Calculated properties

[r²SCAN-D4//ωB97X-D3(BJ)] gas-phase dissociative ionization e⁻ + IrMeF2 → IrMeF + F⁺ + 2 e⁻ (remark: not checked against measurements; a ground state's spin is unsure): thermochemical threshold energy at 0 K = 22.31 eV
[HSE06 ΔSCF] SiO2 on Si0.75Ge0.25(001) biaxially strained to the Si lattice constant, Si atom (bonded to 3 O at 1.63 to 1.64 Å and 1 Si at 2.27 Å; 1.1 Å from the defect's centre; 0.3 Å into the Si0.75Ge0.25 from the interface) at a regular Si-Si bond (charge 0; 1.4 Å into the Si0.75Ge0.25 from the interface) in a stack (remark: atoms' shifts narrowly missed their lab check; one small model of the interface; the alloy is an ordered stand-in; atoms move off their sites; the frozen core made Si's shifts 12% too large in test molecules): core-level Si 2p binding-energy shift (relative to the same atom without the defect) = 1.14 eV
[ωB97M-V//r²SCAN+rVV10] CH4 on the GaN(0001) surface with 3/4 ML NH2 and 1/4 ML NH3 on the top Ga atoms, molecular adsorption, coverage 0.95 nm⁻² (remark: not checked against measurements; the slab has an unscreened polarization field): adsorption energy (negative if bound) = -0.15 eV
[HSE06 ΔSCF on r²SCAN+rVV10 geometries] bare a-InGaZnO4, N atom (in C6H15InN; bonded to 3 C and In) of reacted (3-dimethylaminopropyl)dimethylindium (split into C6H15InN (on O) and CH3 (on In)), areal coverage of 0.86 per square nanometer (remark: not checked against measurements; one small patch, and a learned potential made the glass; other products may be lower): core-level N 1s binding-energy shift (relative to N bonded to 3 C and In in gaseous InMe2(dmp)) = 0.31 eV
[r2SCAN meta-GGA] am-Ga2O3, Ga atom (bonded to 5 O at 1.88 to 2.03 Å), quenched structure 1, no defects (remark: such values missed their lab check; a learned potential made the glass): quadrupole coupling C_Q of ⁷¹Ga = 9.3 MHz, field-gradient asymmetry η = 0.57
[r2SCAN meta-GGA] wurtzite ZnO [P63mc], Cu on Zn's site next to a vacancy of O, charge +1, atom: O with 1 Cu at 1.88 Å and 3 Zn at 1.93 to 1.98 Å, 1.9 Å from the defect: Bader charge of O (ground state) = -1.24 e, change in the Bader charge of O (from the perfect crystal) = 0.03 e
[RPBE//rev-vdW-DF2] the reaction Pt(Cp)* → Pt(cyclo[CCHCHCHCH])* + H* on Si-terminated PtSi(011) (axes b < a < c) (remark: the barrier may be too low, as DFT didn't follow the whole path): activation barrier from the adsorbed reactant = 0.82 eV
[B2GP-PLYP-D3(BJ)//ωB97X-D3(BJ)] gaseous BHBr, name: bromohydridoboron: adiabatic ionization energy = 7.42 eV
[DD-PBE0] H at an interstitial site in amorphous Ga-Zn oxide (Ga:Zn = 1:2 at. ratio), 156-atom model no. 4, EF = E_CBM, chemical potential from ½H2 (remark: a learned potential made the glass; not checked against measurements): formation energy at the most stable site (charge +1) = -0.25 eV, formation energy at the most stable site (charge -1, counting only the hydride at -1) = -0.25 eV, formation energy at the most stable site (charge -1, as a hydroxyl beside two trapped electrons) = -0.15 eV
[HSE06 on r²SCAN+rVV10 geometries] Ga0.75Sc0.25N in the zinc blende structure with compensating vacancy concentrations of 4.17% on the cation sublattice and 4.17% on the nitrogen sublattice, fully relaxed Ga34Sc12N46 supercell, one special quasi-random structure (remark: not checked against measurements): energy relative to the wurtzite phase = 84.6 meV per formula unit
[harmonic transition-state theory on optB88-vdW//rev-vdW-DF2] scission of CH3C(CH)O* into CH3C(C)O* and H* on Si-terminated MnP-type RhSi(011) (cell axes ordered b < a < c) (remark: the same calculation in rev-vdW-DF2 missed its lab check on barriers): log10 of the forward rate constant in s⁻¹ (200 °C) = -1.0, log10 of the forward rate constant in s⁻¹ (300 °C) = 1.5, log10 of the forward rate constant in s⁻¹ (400 °C) = 3.3, log10 of the backward rate constant in s⁻¹ (300 °C, per site at unit coverages) = 7.5
[r2SCAN meta-GGA] amorphous InGaZnO_x (In/Ga/Zn molar ratio 4/2/3), In atom (bonded to 5 O; to 6 O without the defect; 2.54 Å from the defect) at an O vacancy (charge 0; the missing O was bonded to 3 In and 1 Zn; nearest metals In at 1.8 Å, Zn at 1.8 Å, In at 2.5 Å, In at 3.1 Å and Zn at 3.6 Å) (remark: not checked against measurements; a learned potential made the glass; with the core hole its sign may differ): initial-state In 1s binding-energy shift (relative to its element's mean in the defect-free film) = 0.38 eV, initial-state In 1s binding-energy shift (relative to the same atom without the defect) = 0.58 eV
[transition-state theory on optB88-vdW//r²SCAN+rVV10] AlN(0001) with a mixed 3:1 NH2:NH3 termination, one group on every top Al atom, reaction N-H* + Hf(NMe2)4 → N-Hf(NMe2)3* + HNMe2 (Hf(NMe2)4 = tetrakis(dimethylamido)hafnium), surface cell area 1.00 nm², p = 10 Pa (remark: r2SCAN+rVV10 missed its lab check on sticking probabilities; crowded by its periodic images; includes a surface proton's move; the polar slab has an unscreened field): log10 of the net rate per site in s⁻¹, ignoring competing reactions (150 °C) = -2.9, log10 of the net rate per site in s⁻¹, ignoring competing reactions (250 °C) = -3.2, log10 of the net rate per site in s⁻¹, ignoring competing reactions (350 °C) = -3.4, log10 of the net rate per site in s⁻¹, ignoring competing reactions (450 °C) = -3.5
[r²SCAN+rVV10] bare W(110), tetrakis(dimethylamido)molybdenum adsorbed on a full inhibitor layer of bis(dimethylamino)dimethylsilane (bound by SiMe2(NMe2)2 → SiC4H12N* + C2H6N*; 1.3 per nm²), 1.48 nm² cell: shortest distance from the molecule's H to an inhibitor's H = 2.16 Å, height of the precursor's Mo above the undisturbed layer's top heavy atom = 3.4 Å, net Bader charge of the adsorbed molecule = 0.13 e
[ωB97X-D3(BJ)] gaseous BH2(OSiMe3), name: (trimethylsiloxy)borane: zero-point energy = 3.744 eV
[RPBE//rev-vdW-DF2] the reaction SiClCH3* → CH3* + SiCl* on Cu(111) (remark: not checked against measurements): reaction energy (each species adsorbed separately) = 0.97 eV
[HSE06 on r²SCAN+rVV10 geometries] Ga-doped wurtzite Al0.75Sc0.25N with Ga on 16.7% of cation sites, (0001) epitaxial film, biaxial strain of -2%, alloy modelled by one Al28Sc12Ga8N48 SQS, spatially uniform P reversal passing through hexagonal BN-like layers: calculated band gap (at the transition state) = 3.16 eV
[r2SCAN meta-GGA] amorphous InGaZnO_x (In/Ga/Zn molar ratio 2/1/1), In atom (bonded to 6 O; 3.80 Å from the defect) at an O vacancy holding one H (charge +1; as H on metal; the missing O was bonded to 2 In and 2 Zn; nearest metals Zn at 2.0 Å, In at 2.2 Å, In at 2.2 Å, Zn at 2.5 Å and Zn at 3.5 Å) (remark: such values missed their lab check, which had only other elements; a learned potential made the glass): quadrupole coupling C_Q of ¹¹⁵In = -92 MHz, field-gradient asymmetry η = 0.59
[HSE06 on r²SCAN geometries] amorphous InGaZnO_x (In/Ga/Zn molar ratio 2/1/2), Zn atom (bonded to 4 O; 3.81 Å from the defect) at an O vacancy holding one H (charge -1; as H on metal; the missing O was bonded to 2 Ga and 1 Zn; nearest metals Zn at 1.7 Å, Ga at 1.8 Å, Ga at 2.6 Å, Zn at 2.9 Å and In at 3.2 Å) (remark: such values missed their lab check; a learned potential made the glass; it may ionize in a larger cell; metals trap two of the electrons, and in HSE06 such forms are almost never as stable as charge +1; includes a lasting rearrangement of the glass): quadrupole coupling C_Q of ⁶⁷Zn = -32.5 MHz
[PBEsol ΔSCF on r²SCAN geometries] amorphous HfO2 sandwiched between TiN(001) electrodes with 5.2 additional O atoms/nm², Hf atom (bonded to 7 O at 2.04 to 2.35 Å; 2.8 Å from the defect's centre; 3.5 Å into the amorphous HfO2 from the electrode's outer plane) at H on O's site (2.6 Å into the amorphous HfO2 from the electrode's outer plane) in a stack (remark: atoms' shifts narrowly missed their lab check; one small model of the interface; the stack has a lower, rebuilt form; atoms move off their sites; a final state screened by an electron from the metal, up to 1 eV under the poorly screened one; the oxide's binding energies are probably too high): difference of the Hf 4f binding energy from that of gaseous HfF4 (the solid's counted from the Fermi level, and the gas's from the vacuum level) = -8.31 eV
[r2SCAN meta-GGA] Al/V co-doped tetragonal HfO2 (P42/nmc) with 6.25% Al and 6.25% V on the cation sites, fully relaxed Hf28Al2V2O64 supercell, one special quasi-random structure (remark: not checked against measurements; the tetragonal cell is distorted, and is tetragonal only on average): shortest edge of the pseudocubic cell = 5.038 Å, middle edge of the pseudocubic cell = 5.060 Å, longest edge of the pseudocubic cell = 5.207 Å
[r²SCAN+rVV10] β-Si3N4(0001) surface terminated with 6.0 NH2 and 6.0 NH per nm², gain peak (mostly the antisymmetric N-H stretch of weakly hydrogen-bonded NH2 bonded to Si) in the infrared difference spectrum (after less before, reacting groups only, field normal to the surface, 20 cm-1 line width) of the step N-H* + Si(nPr)Cl3 → N-Si(nPr)Cl2* + HCl, cell covering 1.5 square nanometres (remark: such values missed their lab check in r2SCAN+rVV10; the product may have lower forms): harmonic wavenumber = 3606 cm-1
[rev-vdW-DF2] cyclo[C(CH2CH3)(SiCl3)CHCHCHCH]* on Si-terminated IrSi(011) (lattice axes b < a < c): zero-point energy change on adsorption = 0 eV, net Bader charge on the adsorbate = -1.14 e, work function change on adsorption (one adsorbate per 1.57 nm²) = -0.07 eV, highest harmonic wavenumber of the adsorbate = 3058 cm-1
[GGA-PBEsol] TiO2 in the rutile structure, film orientation: (101), biaxial strain: -0.5%, SG: P21/c (remark: not checked against measurements; its symmetry isn't settled): lowest zone-center optical phonon (24-atom cell, no LO-TO splitting) = 13 cm-1, highest zone-center optical phonon (24-atom cell, no LO-TO splitting) = 802 cm-1
[PBEsol ΔSCF on r²SCAN+rVV10 geometries] bare monoclinic HfO2(001), surface Hf atom (bonded to 5 O, and to 2 Cl of the adsorbate; 0.7 Å below the adsorbate-free surface's top heavy atom) beside reacted TiCl4 (split into Cl3Ti (on Hf and O) and Cl (on Hf)), coverage 0.95 per nm² (remark: its lab check passed, but had no case like this; the surface is metastable, as it has a lower form; other products may be lower; less sure for a transition metal in a compound): core-level Hf 4f7/2 binding-energy shift (relative to the substrate's own line) = 0.08 eV
[scalar-relativistic ωB97M-V] free pair of neutral copper and tin atoms, energy: CM frame, scattering: classical, potential: repulsive part, state: lowest found (remark: not checked against measurements): momentum-transfer cross section (at 100 eV) = 4.36 Å², momentum-transfer cross section (at 300 eV) = 2.81 Å², momentum-transfer cross section (at 1000 eV) = 1.52 Å², momentum-transfer cross section (at 3000 eV) = 0.811 Å²
[r²SCAN+rVV10] polar orthorhombic (Pca21) Hf0.5Zr0.5O2 with Ti on 6.25% of the cation sites, (001) film at -3% biaxial strain, one quasi-random Hf15Zr15Ti2O64 cell, uniform polarization reversal with oxygen crossing the cation planes, through Pbcm (remark: this method missed its lab check; real films switch at far lower fields): intrinsic coercive field from the path's steepest slope (forward) = 15.4 MV/cm, intrinsic coercive field from the path's steepest slope (backward) = 15.4 MV/cm
[HSE06 on r²SCAN geometries] amorphous InGaZnO_x (In/Ga/Zn molar ratio 1/1/2), Zn atom (bonded to 4 O; 2.40 Å from the defect) at interstitial H (charge +1; as a hydroxyl; nearest metals Zn at 2.4 Å, Zn at 2.6 Å, Zn at 2.9 Å, In at 2.9 Å and In at 3.4 Å) (remark: such values missed their lab check; a learned potential made the glass): quadrupole coupling C_Q of ⁶⁷Zn = 23.4 MHz
[scalar-relativistic MP2] free pair of neutral selenium and mercury atoms, lowest-energy state found, with respect to the isolated atoms (remark: not checked against measurements): interaction energy (0.5 Å apart) = 3239.6 eV, interaction energy (0.6 Å apart) = 1717.6 eV, interaction energy (0.7 Å apart) = 987.4 eV, interaction energy (0.8 Å apart) = 597.5 eV, interaction energy (0.9 Å apart) = 367.5 eV, interaction energy (1 Å apart) = 227.1 eV
[B2GP-PLYP-D3(BJ)//ωB97X-D3(BJ)] gaseous Rh(OAc), name: (acetato)rhodium (remark: not checked against measurements; a ground state's spin is unsure): adiabatic electron affinity = 0.97 eV, anion vertical detachment energy = 1.34 eV
[r²SCAN+rVV10] RuO4/O-terminated TiN(111), the O filling every site of the would-be next N layer, molecular adsorption, coverage 1.08 nm⁻² (remark: an idealized termination; a bond of the surface opens): net Bader charge on the adsorbate = -1.35 e, work function change on adsorption = 0.32 eV, magnitude of the adsorbate's Hirshfeld spin moment = 0.74 μB
[r²SCAN+rVV10] ZrSiO4 in non-crystalline form, reaction Si-O + H2O → Si-OH + H-O of one molecule with one Si-O bond, one 1.62 Å bond screened for low product energy, nearest neighbours 4 O for the attacked Si and 1 Si plus 2 Zr for the leaving O, whose remaining bonds lie 90° and 171° from this one (remark: a learned potential made the glass; other bonds change too; the attacked bond doesn't fully break): zero-point correction to the reaction energy (from the free gas and the empty glass) = 0.11 eV